Simulation summary

Q: What does PET-OMAD-S (machine-learned potential) give for a neutral Zr antisite on the Pb site in Zr2PbO2 (I4/mmm, No. 139) (relative to the pure elements, supercell of 25 atoms)?
A: The formation energy is 1.9 eV.

Q: What does HSE06 give for the (11-20) surface of Ba2AuO2I (R-3m) (10.8 Å film)?
A: The electron affinity is 1.6 eV.

Task: estimate the LDA result for CsSnF2Br (Cm).
Answer: computed band gap 2.9 eV

Q: What does rMGGAC give for the (110) facet of PdAl2 (Fm-3m, No. 225) (18.7 Å thick film)?
A: The work function is 4.4 eV.